Computed values

r2SCAN-D4//ωB97X-D3(BJ) predicts that the abstraction reaction RuCl4 + SiH3 → RuCl3 + SiH3Cl in the gas phase (remark: the same calculation in ωB97M-V missed its lab check on activation energies; a ground state's spin is unsure) has an activation enthalpy at 298 K (from separated reactants, doublet path) of -16.6 kJ/mol.

CCSD(T)//PBE0-D3(BJ) predicts that the gas-phase reaction GaEt3 + NH3 → GaEt2(NH2) + C2H6 (remark: not checked against measurements; the barrier from the reactants' complex may be much higher) has an activation enthalpy at 298 K (one step, from separated reactants) of 68.1 kJ/mol.

r2SCAN-D4//PBE0-D3(BJ) gives the gas-phase reaction InMe2(O2CH) → InHMe2 + CO2 (remark: not checked against measurements) an activation enthalpy at 298 K (one step) of 132.7 kJ/mol.

ωB97M-V//PBE0-D3(BJ) predicts that the gas-phase reaction TiCl4 + SiH4 → TiHCl3 + SiH3Cl (remark: not checked against measurements) has an activation enthalpy at 298 K (one step, from separated reactants) of 126.6 kJ/mol, a Gibbs energy of activation at 298 K and 1 bar (one step, from separated reactants) of 161 kJ/mol, a Gibbs energy of activation at 500 K and 1 bar (one step, from separated reactants) of 186 kJ/mol and a Gibbs energy of activation at 700 K and 1 bar (one step, from separated reactants) of 211 kJ/mol.

PW6B95-D3(BJ)//ωB97X-D3(BJ) gives the gas-phase reaction HfCpCl3 + SiH(OSiH3)3 → HfHCl3 + Si(OSiH3)3(cyclo[CHCHCHCHCH]) (second reactant: a molecular model of a hydride; surface modeled: silica) (remark: not checked against measurements; the saddle lies below the separated products; another of the model's groups binds in the highest saddle, which may lie too low) an activation enthalpy at 298 K (from separated reactants, singlet path) of 122.3 kJ/mol.

r2SCAN-D4//ωB97X-D3(BJ) gives the gas-phase silylation BBr3 + Si2H6 → BBr2SiH3 + SiH3Br (remark: not checked against measurements) an activation enthalpy at 298 K (from separated reactants, singlet path) of 134.5 kJ/mol.

ωB97M-V//ωB97X-D3(BJ) predicts that MoF<sub>6</sub> + Si<sub>2</sub>H<sub>6</sub> → Mo(SiH<sub>3</sub>)F<sub>5</sub> + SiH<sub>3</sub>F (silylation, gas phase) (remark: not checked against measurements) has an activation enthalpy at 298 K (from separated reactants, singlet path) of 162.0 kJ/mol.

r2SCAN-D4//PBE0-D3(BJ) predicts that the gas-phase reaction MoO2Br2 + NH3 → MoO2Br(NH2) + HBr (remark: not checked against measurements; the barrier from the reactants' complex may be much higher) has an activation enthalpy at 298 K (one step, from separated reactants) of 63.1 kJ/mol.

ωB97M-V//ωB97X-D3(BJ) predicts that the gas-phase silylation SiH(CH3)3 + SiH4 → CH3SiH(CH3)SiH3 + CH4 (remark: not checked against measurements) has an activation enthalpy at 298 K (from separated reactants, singlet path) of 320.2 kJ/mol.

ωB97M(2)//PBE0-D3(BJ) predicts that the gas-phase reaction W(NEtMe)5 → WH(NEtMe)4 + MeN=CHMe (remark: not checked against measurements; the saddle lies below the separated products) has an activation enthalpy at 298 K (one step) of 108.8 kJ/mol.

CCSD(T)//PBE0-D3(BJ) predicts that the gas-phase reaction Sn(iPr)(NMe2)3 + NH3 → Sn(iPr)(NH2)(NMe2)2 + HNMe2 (remark: not checked against measurements; the barrier from the reactants' complex may be much higher) has an activation enthalpy at 298 K (one step, from separated reactants) of 48.7 kJ/mol.

CCSD(T)//PBE0-D3(BJ) gives the gas-phase reaction CH3N(CH3)CH2CHNCH3 → HN(CH3)2 + CH2CHNCH2 (remark: the same calculation in ωB97M-V missed its lab check on main-group barriers) an activation enthalpy at 298 K (one step) of 303.6 kJ/mol.

r2SCAN+rVV10//PBE0-D3(BJ) gives the gas-phase reaction W((CH3)3CN)2(N(CH3)2)2 → W((CH3)3CN)2(CH3NCH2) + HN(CH3)2 (remark: the same calculation in ωB97M-V missed its lab check on main-group barriers; the saddle lies below the separated products) an activation enthalpy at 298 K (one step) of 172.8 kJ/mol.

r2SCAN-D4//PBE0-D3(BJ) gives the gas-phase reaction Sb(OtBu)3 → Sb(OH)(OtBu)2 + Me2C=CH2 (remark: not checked against measurements) an activation enthalpy at 298 K (one step) of 201.0 kJ/mol.

PBE0-D3(BJ)//ωB97X-D3(BJ) gives the protolytic elimination of H<sub>2</sub> from SiH<sub>2</sub>Cl<sub>2</sub> + (CH<sub>3</sub>)<sub>3</sub>CNH<sub>2</sub> to form SiHCl<sub>2</sub>NHC(CH<sub>3</sub>)<sub>3</sub> in the gas phase (remark: the same calculation in ωB97M-V missed its lab check on activation energies) an activation enthalpy at 298 K (from separated reactants, singlet path) of 113.8 kJ/mol.

PBE0-D3(BJ) predicts that the gas-phase reaction Pt(MeCp)Me3 + H2O → PtMe3(OH) + MeCpH (remark: not checked against measurements; the saddle lies below the separated products; the barrier from the reactants' complex may be much higher) has an activation enthalpy at 298 K (one step, from separated reactants) of 85.8 kJ/mol and an activation entropy at 298 K and 1 bar (one step, from separated reactants) of -161 J/(mol K).

ωB97M-V//PBE0-D3(BJ) predicts that the gas-phase reaction ReO3(OiPr) → ReO3(OH) + propene (remark: not checked against measurements) has an activation enthalpy at 298 K (one step) of 179.5 kJ/mol, a Gibbs energy of activation at 298 K and 1 bar (one step) of 176 kJ/mol, a Gibbs energy of activation at 500 K and 1 bar (one step) of 174 kJ/mol and a Gibbs energy of activation at 700 K and 1 bar (one step) of 173 kJ/mol.

ωB97M-V//PBE0-D3(BJ) predicts that the gas-phase reaction GaH2(SMe) → GaH + MeSH (remark: not checked against measurements) has an activation enthalpy at 298 K (one step) of 227.3 kJ/mol, a Gibbs energy of activation at 298 K and 1 bar (one step) of 227 kJ/mol, a Gibbs energy of activation at 500 K and 1 bar (one step) of 227 kJ/mol and a Gibbs energy of activation at 700 K and 1 bar (one step) of 227 kJ/mol.

ωB97M(2)//ωB97M-V gives the gas-phase reaction AlH2F → AlF + H2 (remark: the same calculation in ωB97M-V missed its lab check on main-group barriers; the program warned about an electronic state) an activation enthalpy at 298 K (one step) of 356.7 kJ/mol.

PBE0-D3(BJ) predicts that the gas-phase reaction SbH2(tBu) → SbH + isobutane (remark: not checked against measurements; the products need a change of spin) has an activation enthalpy at 298 K (one step) of 172.2 kJ/mol and an activation entropy at 298 K and 1 bar (one step) of 5 J/(mol K).

ωB97M-V//PBE0-D3(BJ) predicts that the gas-phase reaction ZnH(tBu) → ZnH2 + Me2C=CH2 (remark: not checked against measurements) has an activation enthalpy at 298 K (one step) of 187.5 kJ/mol, a Gibbs energy of activation at 298 K and 1 bar (one step) of 185 kJ/mol, a Gibbs energy of activation at 500 K and 1 bar (one step) of 184 kJ/mol and a Gibbs energy of activation at 700 K and 1 bar (one step) of 183 kJ/mol.

ωB97M(2)//PBE0-D3(BJ) predicts that the gas-phase reaction MnCp2 + NH3 → MnCp(NH2) + CpH (remark: not checked against measurements; the saddle lies below the separated products; a ground state's spin is unsure; the barrier from the reactants' complex may be much higher) has an activation enthalpy at 298 K (one step, from separated reactants) of 75.6 kJ/mol.

PW6B95-D3(BJ)//ωB97X-D3(BJ) gives the gas-phase oxidative addition CoCp(CO) + NH3 → CoH(NH2)Cp(CO) (remark: the same calculation in ωB97M-V missed its lab check on activation energies) an activation enthalpy at 298 K (from separated reactants, triplet path) of 136.1 kJ/mol.

rev-vdW-DF2//PBE0-D3(BJ) predicts that the gas-phase reaction Nb((CH3)3CN)(N(CH3)2)3 → NbH((CH3)3CN)(N(CH3)2)2 + CH3NCH2 (remark: the same calculation in ωB97M-V missed its lab check on main-group barriers; the saddle lies below the separated products) has an activation enthalpy at 298 K (one step) of 165.8 kJ/mol.